Simulation summary

[r2SCAN+D3(BJ)] WMoSe4 (space group Pmmn), isolated sheet, 1 ML: cleavage energy = 0.45 J/m2
[PBE+D3(BJ)] ZrSnSe4 (space group P2/m), isolated sheet, 2 ML: cleavage energy = 0.41 J/m2
[PET-OMAD-S+D3(BJ) (machine-learned potential)] W2SSe3 (space group Pmn21), isolated sheet, 2 ML: cleavage energy = 0.94 J/m2
[PET-OMat-S+D3(BJ) (machine-learned potential)] 3R-MoS2 (space group R3m), isolated sheet, 5 ML: cleavage energy = 0.51 J/m2
[PET-OMAD-S+D3(BJ) (machine-learned potential)] Sb2S3 (space group C2/m), isolated sheet, 1 ML: cleavage energy = 0.54 J/m2
[LDA] Ga2TeSe (space group R3m), isolated sheet, 2 ML: cleavage energy = 0.17 J/m2
[PBE+D3(BJ)] WSSe (space group P-3m1), isolated sheet, 5 ML: cleavage energy = 0.60 J/m2
[PBE+D3(BJ)] In2SeS (space group R3m), isolated sheet, 4 ML: cleavage energy = 0.31 J/m2
[PET-MAD-S 1.6+D3(BJ) (machine-learned potential)] Sn4S4Te3Se (space group P3m1), isolated sheet, 2 ML: cleavage energy = 0.33 J/m2
[rVV10] Nb2W2MoS10 (space group Cm), sheet, 2 layers: cleavage energy = 0.51 J/m2
[PBE+D3(BJ)] InGaSSe (space group R3m), isolated sheet, 2 ML: cleavage energy = 0.32 J/m2
[PBE+D3(BJ)] NbSe2 (space group P63/mmc), isolated sheet, 1 ML: cleavage energy = 0.55 J/m2
[optB88-vdW] TiSnS2Se2 (space group Pm), isolated sheet, 4 ML (remark: doubtful: it includes the strain energy of another functional's geometry): cleavage energy = 0.29 J/m2
[r2SCAN+D3(BJ)] AlCl3 (space group C2/m), sheet, 1 layer: cleavage energy = 0.19 J/m2
[PBE+D3(BJ)] ZrSeTe (space group P-3m1), sheet, 2 layers: cleavage energy = 0.48 J/m2
[r2SCAN+D3(BJ)] 2H-PbI2, isolated sheet, 1 ML: cleavage energy = 0.17 J/m2
[LDA] Bi2Sb2SeTe5 (space group Cm), isolated sheet, 2 ML: cleavage energy = 0.38 J/m2
[PET-OMat-S+D3(BJ) (machine-learned potential)] 1T-SnSSe, isolated sheet, 3 ML: cleavage energy = 0.36 J/m2
[rev-vdW-DF2] Cr2F3Cl3 (space group R3), isolated sheet, 2 ML: cleavage energy = 0.23 J/m2
[PET-OMAD-S+D3(BJ) (machine-learned potential)] MoSTe (space group R3m), isolated sheet, 2 ML: cleavage energy = 1.14 J/m2
[PET-OMat-S+D3(BJ) (machine-learned potential)] Cu2SO4 (space group Fddd), sheet, 3 layers: cleavage energy = 0.61 J/m2
[MACE-MPA-0+D3(BJ) (machine-learned potential)] CdBiO2Cl (space group P21/m), isolated sheet, 2 ML: cleavage energy = 0.93 J/m2
[PBE+D3(BJ)] SnGe2S3Se3 (space group P31m), sheet, 2 layers: cleavage energy = 0.37 J/m2
[PBE+D3(BJ)] Hf3ZrS8 (space group P-3m1), isolated sheet, 1 ML: cleavage energy = 0.41 J/m2